DFT results

r²SCAN predicts that ZrTa₄Mn₅ [P4/mmm] has an ε″ (interband, 0.5 eV) of 26, an ε″ (interband, 0.75 eV) of 14, an ε″ (interband, 1 eV) of 13, an ε″ (interband, 1.25 eV) of 14, an ε″ (interband, 1.5 eV) of 23 and an ε″ (interband, 2 eV) of 34.